| Compound | System | Theory | Remark | Result |
|---|---|---|---|---|
| cyclo[C(O)CCHCHCHCHCHCH]* → cyclo[C(O)CCCHCHCHCHCH]* + H* on Cu(111) | - | rev-vdW-DF2 | not checked against measurements | surface reaction energy ΔE, each adsorbate in its own cell 0.66 eV |
| Mo(110) (clean surface) | reaction MoOCl4 → MoOCl3* + Cl* at a full inhibitor layer of 3-hexyne (bound by hexyne → C6H9* + ½ H2; 3.3 per nm²), less one molecule per cell,, 1.54 nm² cell | optB88-vdW//r2SCAN+rVV10 | not checked against measurements; other bonds change too | ΔE, separated reactants → adsorbed products -5.33 eV |
| the reaction Co(EtCp)2* + H* → Co(EtCp)* + EtCpH* on Al/Co-terminated CoAl(110) | EtCpH: 1-ethylcyclopentadiene | rev-vdW-DF2 | this method puts whole depositions too far uphill | surface reaction energy ΔE, each adsorbate in its own cell -1.12 eV |
| a-SiO2 with a surface OH coverage of 4.1 per nm² | reaction O-H* + Ru(acac)2(CO)2 → O-Ru(acac)(CO)2* + Hacac (Ru(acac)2(CO)2 = bis(acetylacetonato)dicarbonylruthenium) at a full inhibitor layer of (dimethylamino)trimethylsilane (bound by SiMe3(NMe2) + H* → SiC3H9* + C2H7N; 2.8 per nm²), less one molecule per cell,, 1.45 nm² cell | HSE06-D3(BJ)//r2SCAN+rVV10 | not checked against measurements; one patch of a glass that a learned potential made; the slab has a lower form | ΔE, separated reactants → adsorbed products 0.03 eV; overall reaction energy, separated reactants to separated products 0.73 eV |
| the reaction CH2C(O)O* → CHC(O)O* + H* on Ru(10-15) | - | r2SCAN+rVV10//rev-vdW-DF2 | not checked against measurements | surface reaction energy ΔE, each adsorbate in its own cell -0.15 eV |
| formation of SiH* and hfac* from SiHOC(CF3)(CHC(CF3)(O))* on the (111) facet of Rh | hfac: hexafluoroacetylacetonate | optB88-vdW//rev-vdW-DF2 | not checked against measurements | surface reaction energy ΔE, each adsorbate in its own cell 0.29 eV |
| W(110) (clean surface) | reaction HfCl4 → HfCl3* + Cl* at a full inhibitor layer of hexafluoroacetylacetone (enol) (bound by Hhfac → C5HO2F6* + ½ H2; 2.0 per nm²), 1.48 nm² cell | r2SCAN+rVV10 | not checked against measurements | ΔE, separated reactants → adsorbed products -1.69 eV |
| a-Al2O3 with a surface OH coverage of 7.2 per nm² | reaction OH* + imidazole → N2C3H3* + H2O, 1.11 nm² cell | HSE06-D3(BJ)//r2SCAN+rVV10 | not checked against measurements; one patch of a glass that a learned potential made; other bonds change too; the slab has a lower form | ΔE, separated reactants → adsorbed products -0.14 eV; overall reaction energy, separated reactants to separated products 0.81 eV; energy of desorption of the volatile product 0.95 eV |
| (2×1)-reconstructed Si(100) carrying one F on every dimer atom | etch step (*Si)GeF3 + *Si-F → *Si + *Si + GeF4(g) (GeF4 leaving, with a neighbour's F; once the site has reacted with 2 F2; Ge in place of the reacting Si atom), 1.18 nm² cell | HSE06-D3(BJ)//r2SCAN+rVV10 | not checked against measurements | reaction energy excluding product desorption 1.87 eV |
| NiCl2 + H → NiCl + HCl reaction with all species adsorbed on Ni/Si-terminated NiSi(111) | - | RPBE//rev-vdW-DF2 | this method puts whole depositions too far uphill | surface reaction energy ΔE, each adsorbate in its own cell 0.94 eV |
| reaction AlH(iPr-amd)* → Al(iPr-amd)* + H* on Al-terminated θ-CuAl2(001) | iPr-amd: N,N'-diisopropylacetamidinate | r2SCAN+rVV10//rev-vdW-DF2 | this method puts whole depositions too far uphill | surface reaction energy ΔE, each adsorbate in its own cell 0.22 eV |
| conversion of adsorbed Ti(NH2)F4 to adsorbed Ti(HF)(NH)F3 on the N/Ti-terminated TiN(100) surface | - | rev-vdW-DF2 | this method puts whole depositions too far uphill | surface reaction energy ΔE, each adsorbate in its own cell 1.62 eV |